bare Mo(110), C atom (bonded to 3 H and Pt, and to Mo of the surface) of intact adsorbed Pt(MeCp)Me3, coverage 0.89 per nm² by PBEsol ΔSCF on r2SCAN+rVV10 geometries (remark: its lab check passed, but had no case like this; partly dissociated, with a bond stretched by over 18%) -> Fermi-referenced C 1s XPS binding energy calibrated to a single measured peak 283.80 eV
amorphous InGaZnO₄ quenched at 3 K/ps, O atom (bonded to 2 In, 1 Ga and 1 Zn; to 1 In, 1 Ga and 1 Zn without the defect; 2.65 Å from the defect) at an O vacancy holding one H (charge -1; as H on metal; the missing O was bonded to 1 In, 1 Ga and 2 Zn; nearest metals Ga at 1.2 Å, Ga at 1.7 Å, Ga at 2.8 Å, Zn at 3.0 Å and In at 3.3 Å) by DFT-r2SCAN (remark: not checked against measurements; a learned potential made the glass; it may ionize in a larger cell; metals trap two of the electrons, and in HSE06 such forms are almost never as stable as charge +1; without the cell's charged background, about 0.2 eV higher per unit of positive charge; with the core hole its sign may differ) -> initial-state contribution to the O 1s binding energy shift from the average over O atoms in the defect-free film 0.57 eV, O 1s binding energy shift in the initial-state approximation, relative to the same atom without the defect 0.24 eV
bond scission of adsorbed CH₃N(CH₃)CHCN(CH₃)CH₃ that gives CH₃N(CH₂)CHCN(CH₃)CH₃* and H* on cobalt (0001) by optB88-vdW//rev-vdW-DF2 (remark: the same calculation in rev-vdW-DF2 missed its lab check) -> forward activation barrier from the adsorbed reactant 0.99 eV
N_O defect in a-In-Ga-Zn-O with a cation ratio of In:Ga:Zn = 2:1:1, O site, first coordination shell in the undefected structure: 2 Ga (1.83, 1.88 Å) + 1 In (2.12 Å) by HSE06 (relaxed in HSE06) (remark: a learned potential made the glass; not checked against measurements, and a related check on crystals missed; the RPA puts such levels lower in energy; one site in one model) -> (+/-) level's depth below the conduction band minimum 0.71 eV
halite-type ZnO with beryllium replacing 16.7% of the host cations, zero stress, one Zn₄₀Be₈O₄₈ special quasirandom structure (SQS) by HSE06 on r2SCAN+rVV10 geometries (remark: this method missed its lab check) -> computed E_gap (counting any defect levels) 3.15 eV
clean CoSi₂(111) surface with Si–Co–Si trilayer termination, C atom (in C2H5; bonded to 2 H and C, and to Si of the surface) of reacted GaEt3 (split into C4H10Ga (on Co and Si) and C2H5 (on Si)), at a coverage of 0.91/nm² by PBEsol ΔSCF on r2SCAN+rVV10 geometries (remark: not checked against measurements; other products may be lower) -> core-level C 1s binding-energy shift (relative to C bonded to 2 H, C and Ga in gaseous GaEt3, after adding the adsorbate-free surface's work function) -0.98 eV
elementary step Ti(CH₃)₂* + H* → Ti(CH₃)* + CH₄* on TiSi(210) with Si termination (b < c < a setting) by harmonic transition-state theory on optB88-vdW//rev-vdW-DF2 (remark: the same calculation in rev-vdW-DF2 missed its lab check on barriers; the saddle is only one stage's, and another may be higher; DFT didn't follow the whole path) -> log₁₀(k_−1/s⁻¹), reverse step, per site with θ = 1 for each reacting adsorbate, T = 300 °C 9.4
SiH₄ on bare t-W₂N(001) (β-Mo₂N structure type), coverage 0.68 per nm², reacted: split into SiH (on W) and 3 × H (on W), 3 Si-H bonds opened by vdW-DF2 (remark: the surface is metastable, as it has a lower form) -> shortest adsorbate–surface H–W distance 1.76 Å
wurtzite ZnO (space group P63mc), C on O's site by DFT-r2SCAN -> shortest C–O bond length, q = +4 1.16 Å, distance of the C atom from the lattice site, charge +4 1.25 Å, shortest C–O bond length, q = +3 1.22 Å, distance of the C atom from the lattice site, charge +3 1.34 Å, shortest C–Zn bond length, q = +1 2.05 Å, distance of the C atom from the lattice site, charge +1 0.01 Å
F_O defect in a-In-Ga-Zn-O with a cation ratio of In:Ga:Zn = 5:1:3, charge -1, as a fluoride ion, with two electrons trapped near it, with F bonded to In at 2.12 Å, In at 2.19 Å by DFT-r2SCAN (remark: a learned potential made the glass; in a larger cell the conduction band may take its electrons) -> highest harmonic wavenumber of the defect with the host atoms frozen 393 1/cm, QTAIM charge of that F atom -0.79 e
pristine (001) facet of C54-type TiSi₂, surface Si atom (bonded to 2 Si and 3 Ti, and to 2 C of the adsorbate; 0.1 Å below the adsorbate-free surface's top heavy atom) beside intact adsorbed CoCp(CO)2, at a coverage of 0.64/nm² by PBEsol ΔSCF on r2SCAN+rVV10 geometries (remark: its lab check passed, but had no case like this; the thin slab distorts; the surface is metastable, as it has a lower form; at best metastable, as a reacted form is lower; a bond of the surface opens) -> Fermi-referenced Si 2p3/2 XPS binding energy calibrated to a single measured peak 99.63 eV, binding energy offset of the silicon 2p3/2 photoemission peak from the substrate's own peak 0.48 eV
free-standing (100) slab of tetragonal (P42/nmc) HfO₂ with 8 cation layers, Miller indices referred to a 3.6 × 3.6 × 5.2 Å cell, 2 H₂O adsorbed per 37 Å² surface cell on each side by one-shot HSE06 on r2SCAN+rVV10 orbitals and geometries (remark: this method missed its lab check; sensitive to the arrangement of H; the k-mesh can miss a band edge) -> IP (bulk VBM, average of both sides) 6.19 eV
Cu₂O(100) model of the Cu native oxide, with 5.6 bridging OH sites per nm², reaction SiMe2(NMe2)2 → SiMe2(NMe2)* + NMe2* (with further changes of bonds; SiMe2(NMe2)2 = bis(dimethylamino)dimethylsilane), A = 1.43 nm² per cell by r2SCAN+rVV10 (remark: not checked against measurements; other bonds change too) -> reaction energy before product desorption, relative to the separated reactants -1.73 eV
gaseous Mg(OH)(OiPr)⁺, doublet, cation of: hydroxo(isopropoxo)magnesium by ωB97X-D3(BJ) -> shortest centre–ligand Mg–O bond distance 1.723 Å, maximum Mg–O distance (central atom to ligand) 1.920 Å, angle between two Mg–O bonds 176 °
Si₀.₅Ge₀.₅(100)-(2×1) with one H per dimer atom, after I substitution of 1.6 H per nm², surface area of 1.23 nm² per cell by r2SCAN+rVV10 (remark: one random arrangement of the alloy; this method missed its lab check on level shifts) -> ΔE_vac vs. the unmodified surface (referenced to the potential deep in the slab) 0.53 eV
polar o-Hf₀.₅Zr₀.₅O₂ with 6.25% of the cations replaced by Ni and 3.12% of the O sites left vacant as compensation, zero stress, single Hf₁₅Zr₁₅Ni₂O₆₂ SQS cell, homogeneous polarization switching with polar and spacer layers interchanged by HSE06 on r2SCAN+rVV10 geometries (remark: not checked against measurements) -> polarization switching barrier 52.6 meV per formula unit